Q: What does DFT-HSE06 give for a Ga vacancy near the interface of Si$_{3}$N$_{4}$ on the polar faces of Al$_{0.25}$Ga$_{0.75}$N (0.7 Å into the Al0.25Ga0.75N from interface 1, the metal face, (0001), of Al0.25Ga0.75N against Si3N4, at a site bonded to 4 N) (remark: one site in one model; includes a wider rearrangement of the stack; not converged with the cell's size; this method missed its lab check)?
A: The transition level above valence band of Al0.25Ga0.75N (+4/+3) is 0.08 eV, the transition level below conduction band of Al0.25Ga0.75N (+4/+3) is 3.65 eV, the transition level above valence band of amorphous Si3N4 (+4/+3) is -0.67 eV, the transition level below conduction band of amorphous Si3N4 (+4/+3) is 5.11 eV, the transition level above valence band of Al0.25Ga0.75N (+3/+1) is 0.92 eV and the transition level below conduction band of Al0.25Ga0.75N (+3/+1) is 2.80 eV.